{"formula": "HfZrO4", "sg": "Pc", "case": "C on O's site next to interstitial H, on the O site with 2 Hf + 2 Zr neighbours at a mean 2.19 Å, net spin 1 μB at charge 0 and 0 μB at charge -1, in a metastable form at charge 0", "xc": "HISS", "remark": "one charge is never the lowest (negative U); such values missed their lab check", "photoluminescence linewidth at 0 K for recombination of a conduction-band electron with the defect in charge state 0 [eV]": 0.53}
{"formula": "Ni(tmeda)Cl2* + AlCl3* → Ni(tmeda)Cl* + AlCl4* on Ni2Al3(10-11) (Al-terminated)", "case": "tmeda: tetramethylethylenediamine", "xc": "r2SCAN+rVV10//rev-vdW-DF2", "remark": "the same calculation in rev-vdW-DF2 missed its lab check; the path may rise further; a much lower path may exist; only an estimate, as no saddle converged", "ΔE‡ from the separately adsorbed reactants [eV]": 1.57}
{"formula": "Aurivillius-phase SBT", "sg": "No. 36", "case": "substitutional erbium on the strontium site, atoms exchanged with reservoirs of the pure elements", "xc": "rev-vdW-DF2 with HSE06 band edges", "remark": "the guest's 4f shell is frozen; not checked against measurements", "defect formation energy with E_F halfway between the VBM and CBM [eV]": -1.78, "stable charge state q at midgap E_F [e]": 1}
{"formula": "B in-diffusion at Al/Ru-terminated RuAl(110)", "case": "boron at 1.3 atoms per nm², moving from its lowest energy minimum at depths up to 2.15 Å to its lowest at depths of 2.15 to 4.3 Å", "xc": "RPBE on rescaled rev-vdW-DF2 geometries", "remark": "not checked against measurements", "overall energy barrier without zero-point correction [eV]": 1.35}